Simulation summary

Q: What does HSE06 on r²SCAN geometries give for an O atom (bonded to 3 In and 1 Zn; 2.58 Å from the defect) at interstitial H (charge +1; as a hydroxyl; nearest metals Zn at 2.4 Å, In at 2.7 Å, In at 2.9 Å, Zn at 2.9 Å and In at 2.9 Å) in amorphous InGaZnO4 (remark: such values missed their lab check; a learned potential made the glass; includes a lasting rearrangement of the glass)?
A: The ¹⁷O quadrupole coupling constant (C_Q) is 5.13 MHz.